Computed values

PBEsol on r²SCAN geometries run on monoclinic HfO2(010) between TiN(001) electrodes with 3.7 more O per nm², O on N's site (4.2 Å into the electrode from the electrode's outer plane; nearest its centre are O at 0.0 Å, Ti at 2.2 Å and Ti at 2.2 Å) in a stack (remark: atoms' shifts narrowly missed their lab check; one small model of the interface) finished: defect-induced Ti 2p XPS binding energy shift in the initial-state approximation, averaged over the 4 atoms forming the lower-valued of 2 sets located 2.2 Å from the center of the defect = 0.01 eV, average initial-state Ti 2p BE shift due to the defect for the 2 atoms in the higher-valued of 2 groups 2.2 Å from its center = 0.07 eV, defect-induced initial-state N 1s binding-energy shift averaged over 2 atoms 2.9 Å from the defect center = -0.01 eV, defect-induced initial-state N 1s binding-energy shift averaged over 8 atoms 3.0 Å from the defect center = 0.06 eV